Simulation summary

With vdW-DF, we obtain for W₃SeS₄Te [No. 8] (remark: doubtful: it includes the strain energy of another functional's geometry) an E_form of -0.63 eV per atom.

With GGA-PBEsol, we obtain for a Sb atom occupying a Se lattice site in K₅CoSeO₂ [No. 123] (1 in every 4 substituted) a ΔE_sub of 2.12 eV.